{"formula": "ZrNi2Ga2", "sg": "P4/nmm", "xc": "r2SCAN meta-GGA", "nearest-neighbour bond length d(Ni–Ga) [Å]": 2.26, "nearest-neighbour bond length d(Zr–Ni) [Å]": 2.89}
{"formula": "La3SiBr3", "sg": "I4132", "xc": "r2SCAN+rVV10", "nearest-neighbour bond length d(La–Si) [Å]": 2.94, "nearest-neighbour bond length d(La–Br) [Å]": 3.14}